DFT results

[LDA] rhombohedral AsSbSeTe2 [R3m] (remark: doubtful: the gap is so narrow that the bands may be inverted): conduction-band effective mass = 0.12 m0
[PBEsol] cubic CoAl [P2_13]: N(E) within ~0.2 eV of EF = 0.820 states/eV per atom, largest local magnetic moment (spin contribution) = 0.000 μB
[PBEsol] monoclinic NbW2CN2 [Cm], +0.75% biaxial strain in the (001) plane: average volume per atom = 10.4 Å3/atom
[PBE+D3(BJ)] monoclinic ordered In0.5Ga0.5N [Cm]: harmonic mean of the directional hole effective masses = 0.162 m0